According to PBE0-D3(BJ)//ωB97X-D3(BJ), the O⁻ + Cr channel in DEA to gaseous CrO (remark: not checked against measurements) has a thermochemical threshold E$_{th}$(0 K) of 2.76 eV. According to transition-state theory on ωB97M-V//r²SCAN+rVV10, the reaction O-H* + HfCl4 → O-HfCl3* + HCl at a full inhibitor layer of (dimethylamino)trimethylsilane (bound by SiMe3(NMe2) + H* → SiC3H9* + C2H7N; 3.0 per nm²) on hydroxylated m-ZrO$_2$($\bar{1}$11) surface (4.5 bridging OH/nm²) (1.33 nm² cell, gas at 10 Pa) (remark: not checked against measurements; a higher saddle may lie on the way; from a constrained structure, not a true saddle; the separated products may be too high; the true top may be higher; with estimated vibrations) has a log10 of the site-normalised net rate (s⁻¹) at 150 °C, parallel reactions not considered of -18.6, a log10 of the site-normalised net rate (s⁻¹) at 250 °C, parallel reactions not considered of -14.6 and a log10 of the site-normalised net rate (s⁻¹) at 350 °C, parallel reactions not considered of -11.9. At the transition-state theory on r²SCAN+rVV10 level, diethyl sulfide adsorbed on clean Ru(0001) (1.01 nm² cell, gas at 10 Pa) shows a log10 θ$_{mol}$,eq (fractional, non-reactive) at 250 °C of 0.0. At the r²SCAN ΔSCF on r²SCAN+rVV10 geometries level, a surface O atom (bonded to Ga and In; accepting an H bond from N; 1.2 Å below the adsorbate-free surface's top heavy atom) beside reacted ZrCp(NMe2)3 (turned into C11H24N3Zr (with H from the slab, on Ga and O)) on non-crystalline InGaZnO$_4$ carrying 6.9 OH per nm² of surface (coverage 0.86 per nm²) (remark: its lab check passed, but had no case like this; one small patch, and a learned potential made the glass; the surface is metastable, as it has a lower form; other products may be lower) shows an O 1s binding energy (referenced to the vacuum level of the adsorbate-free surface, calibrated to one measured line) of 534.50 eV, an E$_B$(O 1s) − E$_B$(substrate O 1s) of -0.05 eV, an O 1s CLS in the initial-state approximation, relative to the substrate peak of -0.29 eV and a relaxation contribution to the O 1s chemical shift with respect to the substrate peak of 0.24 eV. According to rev-vdW-DF2//r²SCAN+rVV10, acetic acid adsorbed on Si(100)-(2×1), with one H on each dimer atom (coverage 0.85 per nm², intact) (remark: not checked against measurements; at best metastable, as a reacted form is lower in r2SCAN+rVV10) has a ΔE$_{ads}$ (negative means binding) of -0.32 eV. According to rev-vdW-DF2, an ordered monolayer of the phosphonic acid C12H27O3P (R-PO(OH)2 → RPO3H* + H*, R = dodecyl, H* on a surface anion) on bare α-Al2O3(0001) (3.41 molecules per nm², 2 per cell) (remark: this kind of calculation missed its lab check; protons moved, so the layer isn't quite the equation's product; includes a rearrangement of the surface) has a monolayer height, measured from the uncoated surface's highest atom to the molecules' highest atom with H omitted of 12.7 Å. At the B3LYP-D4/C-PCM level, the second transition state in the aqueous cleavage of the Si-F bond of Si(SiH3)3-F (a cluster model of silicon after a halogen's etch) by H3PO4 (3 further explicit waters, etchant at 1 mol/L, associative path; at this point: Si-F breaks and H transfer) shows a d(Si–F) for the bond to the leaving group of 2.224 Å and an abs(ν$_{imag}$) of 92 cm-1. At the HSE06 level, the point defect Vac$_{\mathrm{N}}$ in cubic BN (F$\bar{4}$3m, No. 216) (in its lowest form at each charge) (remark: not checked against measurements) shows a defect relaxation volume in charge state +1 at E$_F$ = E$_{VBM}$ of -0.8 Å^3, a relaxation volume in charge state +1 with the Fermi level at the conduction band minimum of -0.3 Å^3, a strain derivative of the defect formation energy, dE_f/dε, for biaxial tension in the (001) plane, q = +1, E$_F$ at the VBM of 33 meV/% and a strain sensitivity of the charged-state formation energy at the VBM, q = +1, uniaxial tensile stress along [110], signed per unit tensile strain of 17 meV/%. At the ωB97M-V//ωB97X-D3(BJ) level, gaseous GaPhCl (name: chloro(phenyl)gallium) (remark: not checked against measurements) shows an adiabatic electron affinity of 2.22 eV. At the transition-state theory on r²SCAN+rVV10 level, the reaction Mo(MeCp)(CO)2(NO) → Mo(MeCp)(CO)2* + NO* (Mo(MeCp)(CO)2(NO) = dicarbonyl(methylcyclopentadienyl)(nitrosyl)molybdenum) on clean Mo(110) (1.12 nm² cell, gas at 10 Pa) (remark: this method missed its lab check on sticking probabilities; the adsorbed molecule has a nearly broken bond; the product can fall back, so it assumes a further step that takes 1 s; with estimated vibrations) shows a log10 of the site-normalised net rate (s⁻¹) at 150 °C, parallel reactions not considered of -16.9, a log10 of the site-normalised net rate (s⁻¹) at 250 °C, parallel reactions not considered of -13.7, a log10 of the site-normalised net rate (s⁻¹) at 350 °C, parallel reactions not considered of -11.5 and a log10 of the site-normalised net rate (s⁻¹) at 450 °C, parallel reactions not considered of -10.0. At the a collision-limit estimate on CCSD(T)//PBE0-D3(BJ) level, the gas-phase reaction GeBr2 → GeBr + Br (remark: not checked against measurements) shows a log₁₀ of the upper-bound high-pressure-limit rate coefficient in s⁻¹ at 200 °C of -20.4, a log₁₀ of the upper-bound high-pressure-limit rate coefficient in s⁻¹ at 300 °C of -14.1 and a log₁₀ of the upper-bound high-pressure-limit rate coefficient in s⁻¹ at 400 °C of -9.7. At the r²SCAN level, a suspended 0.57 nm diameter [010]-oriented nanowire of orthorhombic PtSi (Pnma, No. 62) (6 atoms per repeat, as Pt3Si3, 300 K, current along the wire) (remark: not checked against measurements; magnetic here, unlike the bulk, perhaps spuriously; another spin state competes) shows a ballistic conductance of 2.86 G₀, an area-normalized ballistic conductance of 0.882 ×10¹⁵ S/m², a ballistic conductance per unit area normalised by its bulk value of 2.05, a relative conductivity σ/σ$_{bulk}$ (constant-τ approximation, same τ for both) of 1.81 and a relative contribution of the majority spin channel to the total ballistic conductance of 47 %. At the r²SCAN+rVV10 level, CH$_2$/c-TaN(100), clean surface, distorted (coverage 0.65 per nm², intact) (remark: the thin slab distorts; the surface is metastable, as it has a lower form) shows a Bader charge on the adsorbate (net, positive for electron loss) of -0.85 e, a change in work function on adsorption (ΔΦ) of 0.25 eV and an absolute Hirshfeld spin moment of the adsorbate of 0.00 Bohr magnetons. According to r²SCAN, Li on In's site in bixbyite In2O3 (Ia-3) (on the In site with 6 O neighbours at a mean 2.19 Å, net spin 1 μB at charge +1 and 0 μB at charge 0) (remark: the same atoms are lower as another defect; such values missed their lab check) has an effective vibrational quantum ħΩ at charge +1 along the generalized coordinate Q between charge states +1 and 0 of 30 meV, a reorganization energy in charge state 0, from the optimized geometry of charge state +1 of 1.28 eV, a Huang–Rhys factor in charge state 0, starting from the geometry of charge state +1 of 37 and an effective vibrational quantum ħΩ at charge 0 along the generalized coordinate Q between charge states +1 and 0 of 31 meV. At the scalar-relativistic ωB97M-V level, a neutral Ge atom interacting with a neutral Ag atom in vacuum (lowest electronic state found, relative to the separate atoms) (remark: not checked against measurements) shows an interatomic potential energy U(r) at r = 0.7 Å of 697.2 eV, an interatomic potential energy U(r) at r = 0.8 Å of 429.7 eV, an interatomic potential energy U(r) at r = 0.9 Å of 271.1 eV, an interatomic potential energy U(r) at r = 1 Å of 170.5 eV, an interatomic potential energy U(r) at r = 1.1 Å of 105.5 eV and an interatomic potential energy U(r) at r = 1.2 Å of 65.45 eV. At the r²SCAN+rVV10 level, the 10-cation-layer free-standing (110) slab of NaCl-type AlN (Fm-3m) (bare) (remark: not checked against measurements) shows an average net cation charge from Bader analysis in cation layer 1 from the surface, mean of both surfaces of 2.29 e, an average net cation charge from Bader analysis in cation layer 2 from the surface, mean of both surfaces of 2.46 e, an average net cation charge from Bader analysis in cation layer 3 from the surface, mean of both surfaces of 2.47 e, an average net cation charge from Bader analysis in cation layer 4 from the surface, mean of both surfaces of 2.47 e and an average net cation charge from Bader analysis in cation layer 5 from the surface, mean of both surfaces of 2.47 e. According to rev-vdW-DF2//r²SCAN+rVV10, the reaction O-H* + PCl3 → O-PCl2* + HCl on amorphous HfO2 with 6.7 OH per nm² (1.19 nm² cell) (remark: not checked against measurements; one patch of a glass that a learned potential made; other bonds change too) has an E(separated products) − E(separated reactants) of -0.28 eV. At the r²SCAN+rVV10 level, Ta on Hf's site in free-standing monolayer 1T-HfS2 shows a most stable charge state for E$_F$ at midgap of 1 e. According to r²SCAN + dilute-defect thermodynamics, hexagonal Pd$_2$Si (P$\bar{6}$2m, No. 189) (0.2 at.% excess Si) (remark: this method missed its lab check on diffusion in compounds; a lower path may exist; may depend on the cell's size; the crystal distorts easily, so it may depend on the cell) has a Q$_{2V}$,eff (∥ c, 300 °C), E$_f$,2V + E$_m$,2V of 2.92 eV. At the CCSD(T)//ωB97X-D3(BJ) level, the gas-phase dissociative ionization e⁻ + AlHMe2 → AlHMe⁺ + CH3 + 2 e⁻ (remark: not checked against measurements) shows a thermochemical threshold E$_{th}$(0 K) of 10.12 eV. At the PBE0-D4//rev-vdW-DF2 level, Zr(BH$_4$)$_4$ (solid) (molecular crystal, space group P-43m, 1 formula unit per primitive cell) (remark: the same calculation in rev-vdW-DF2 missed its lab check on differences between like compounds; the crystal has an imaginary mode) shows a static sublimation energy without vibrational contributions of 49.7 kJ/mol, an enthalpy change on sublimation at 298 K of 45.5 kJ/mol and a static sublimation energy (D4 dispersion term only) of 58.7 kJ/mol. According to PBE0-D3(BJ)//ωB97X-D3(BJ), the gas-phase dissociation SnMe3Et → SnMe2Et + CH3 (remark: not checked against measurements) has a D_0 of 2.88 eV. According to LAK + Boltzmann transport with a constant mean free path, LuIrGe (Pnma) (r2SCAN structure, axes b < a < c) (remark: the same calculation in r2SCAN missed its lab check; the mean Hall coefficient's sign depends on the scattering that is assumed) has an ordinary R$_H$ at 295 K (H ∥ a, low-field limit, negative if electron-like) of 7.71 ×10⁻¹⁰ m³/C, an initial slope dρ_H/dB of the ordinary Hall resistivity for B ∥ b at 295 K (negative if electron-like) of 2.10 ×10⁻¹⁰ m³/C, a low-field ordinary Hall coefficient R$_H$ at 295 K for B ∥ c of -13.8 ×10⁻¹⁰ m³/C and an ordinary ⟨R$_H$⟩ (295 K, B → 0, orientation average) of -1.34 ×10⁻¹⁰ m³/C. According to r²SCAN with spin–orbit coupling, tetragonal LiLaBi$_2$ (P4/nmm, No. 129) (r2SCAN structure) (remark: without dispersion, so weakly bound layers or chains may lie too far apart) has a G/A (ballistic) across (001) of 0.0499 ×10¹⁵ S/m², a G/A (ballistic) across (100) of 0.204 ×10¹⁵ S/m², a G/A (ballistic) across (110) of 0.176 ×10¹⁵ S/m², a G/A (ballistic) across (101) of 0.190 ×10¹⁵ S/m² and a G/A (ballistic) across (111) of 0.170 ×10¹⁵ S/m². According to HISS, the point defect Cd$_{\mathrm{Si}}$ in 4H-SiC (on the hexagonal site of Si, net spin 1 μB at charge -1 and 0 μB at charge -2) (remark: from an extrapolated curve; such barriers missed their lab check, and real ones can be far lower) has a classical barrier for hole capture at charge state -2 (configuration-coordinate diagram) of 1.36 eV. At the transition-state theory on HSE06-D3(BJ)//r²SCAN+rVV10 level, the reaction O-H* + Hf(NMe2)4 → O-Hf(NMe2)3* + HNMe2 (Hf(NMe2)4 = tetrakis(dimethylamido)hafnium) at a full inhibitor layer of (dimethylamino)trimethylsilane (bound by SiMe3(NMe2) + H* → SiC3H9* + C2H7N; 0.7 per nm²) on methylated amorphous SiO2 (a model of SiOCH), with 2.8 Si-CH3 and 1.4 OH per nm² (1.45 nm² cell, gas at 10 Pa) (remark: not checked against measurements; from a constrained structure, not a true saddle; one patch of a glass that a learned potential made; the slab may have a lower form; the top may be a constrained point on the way into the layer; with estimated vibrations) shows an Arrhenius activation energy of the surface reaction starting from the adsorbed state at 250 °C of 0.62 eV, a log10(k/s⁻¹) from the adsorbed state at 250 °C of 3.9, a log10 of the back-reaction rate constant in s⁻¹ at 250 °C of -0.3 and a log10 of the reaction probability per surface collision at 250 °C of -7.1. According to scalar-relativistic ωB97M-V, an isolated pair of neutral F and Fe atoms (lowest electronic state found, head-on collision, by centre-of-mass energy) (remark: not checked against measurements) has a minimum internuclear distance at a collision energy of 1000 eV of 0.3918 Å and a minimum internuclear distance at a collision energy of 3000 eV of 0.2455 Å. According to CCSD(T)//PBE0-D3(BJ), the gas-phase reaction MoF5Cl → MoF5 + Cl has an enthalpy of bond dissociation at 298 K of 188.2 kJ/mol. According to RPBE//rev-vdW-DF2, the reaction Al(iPr-amd)(CH3)2* → Al(iPr-amd)(CH3)* + CH3* on Al/Ni-terminated NiAl(110) (iPr-amd: N,N'-diisopropylacetamidinate) (remark: this method puts whole depositions too far uphill) has a ΔE of reaction with adsorbates at infinite separation of 0.36 eV. At the harmonic transition-state theory on r²SCAN+rVV10//rev-vdW-DF2 level, the reaction HCOO* → CO2* + H* on Ni(111) (remark: the same calculation in rev-vdW-DF2 missed its lab check on barriers) shows a decadic logarithm of the forward rate coefficient in s⁻¹ at 200 °C of 4.7, a decadic logarithm of the forward rate coefficient in s⁻¹ at 300 °C of 6.2, a decadic logarithm of the forward rate coefficient in s⁻¹ at 400 °C of 7.2 and a base-10 logarithm of the per-site reverse rate constant in s⁻¹ at 300 °C and unit coverages of 7.2. According to B2GP-PLYP-D3(BJ)//ωB97X-D3(BJ), the gas-phase ion-pair formation e⁻ + AuMe(N2) → Au(N2)⁻ + CH3⁺ + e⁻ (remark: not checked against measurements) has a thermochemical threshold E$_{th}$(0 K) of 10.84 eV. At the PBEsol on r²SCAN geometries level, one impact of a neutral 15 eV He atom on clean W(100) (incident along the normal, on a line that passes 1.27 Å from W at the top and 1.01 Å from W 1.5 Å below the top, slab at 0 K, at the moment of the greatest force on the projectile) (remark: not checked against measurements; one trajectory, not a mean) shows a potential energy V (zero for the slab at rest with the projectile far away) of 12.92 eV.